- TaN (I41md), (110) surface, 17.4 Å film: HISS+SOC (remark: doubtful: it includes the strain energy of another functional's geometry) specific surface energy 3.50 J/m^2
- rhombohedral Br2 Ca1 Hg1(11-20) surface (R-3m, #166), 10.4 Å film: DFT-r2SCAN specific surface energy 0.20 J/m^2
- orthorhombic Ge3 O4(0 1 0) surface (Pbam, #55), 16.7 Å film: MACE-MPA-0 (machine-learned potential) specific surface energy 0.28 J/m^2
- monoclinic Ge1 La1 Rh1(0 1 0) surface (C2/m, #12), 8.8 Å film: r2SCAN+SOC specific surface energy 1.40 J/m^2